Computed values

Calculations on rock-salt BaSe [Fm-3m, No. 225] with HSE06@PBE yield a calculated direct band gap of 2.908 eV. When it is measured, the smallest direct gap is 3.66 eV (NaCl structure, 2 K, at X).
With HSE06@PBE, we obtain for InAl3P2As2 [Pmm2, No. 25] (+1.6% uniaxial deformation along [100], cell otherwise fixed) a calculated direct band gap of 2.097 eV.
With DFT-HSE06, we obtain for Ga3Al3P5Sb [P3m1] a calculated direct band gap of 0.446 eV.
With PBE0@PBE, we obtain for YAlO3 (yttrium aluminum oxide) [R-3c, No. 167] ((0001) in-plane biaxial strain of +0.5%) a calculated direct band gap of 7.777 eV.